Simulation summary

Formula; Symmetry; Case; Theory; Remark; Result
beta-Si3N4; -; Au interstitial, charge +1, atom: Au with 9 N at 2.37 to 2.86 Å and 3 Si at 2.74 Å, part of the defect; r2SCAN ΔSCF; "such values missed their lab check, which had only other elements; the frozen core may make Au's shifts too large"; "Au 4f core-level binding energy shift relative to substitutional Au on the Si site in charge state -3 2.82 eV; initial-state contribution to the Au 4f core-level shift relative to substitutional Au on the Si site in charge state -3 2.35 eV; final-state component of the Au 4f CLS (vs. Au_Si with q = -3) 0.47 eV"
ordered Hf0.5Zr0.5O2; Pc, no. 7; Au substituting for Hf, polar orthorhombic phase, Hf and Zr in alternate (001) planes, charge -1, atom: Au with 4 O at 2.00 to 2.08 Å, part of the defect; r2SCAN ΔSCF; "such values missed their lab check, which had only other elements; the frozen core may make Au's shifts too large"; "Au 4f core-level binding energy shift relative to substitutional Au on the Hf site in charge state -3 2.35 eV; initial-state contribution to the Au 4f core-level shift relative to substitutional Au on the Hf site in charge state -3 2.82 eV; final-state component of the Au 4f CLS (vs. Au_Hf with q = -3) -0.47 eV"
Si; -; substitutional Au dopant adjacent to an O interstitial, charge -1, atom: Au with 4 Si at 2.36 to 2.39 Å and 1 O at 2.89 Å, part of the defect; HSE06 ΔSCF on r2SCAN geometries; "such values missed their lab check, which had only other elements; the reference defect: the ground state's spin is unsure; one k-point can split like atoms by about 0.3 eV; the frozen core may make Au's shifts too large"; Au 4f core-level binding energy shift relative to substitutional Au on the Si site in charge state -1 0.09 eV